Calculated properties

- a shorted capacitor of monoclinic (P21/c) ZrO2 (001) between O-ended IrO2(100) electrodes, 8 cation planes thick, clamped to the polar phase's lattice, twofold axis a along the polar phase's long axis, rutile IrO2 strained to fit the film, single domain, at the narrower of its two interfaces: r2SCAN+rVV10 (remark: not checked against measurements; an electrode reconstructed; the film reconstructed here) number of contacts per unit area between film Zr and electrode Ir atoms 13.8 per nm², minimum distance between Zr in the film and Ir in the electrode 2.75 angstrom, average contact length d_avg from zirconium in the film to iridium in the electrode 3.30 angstrom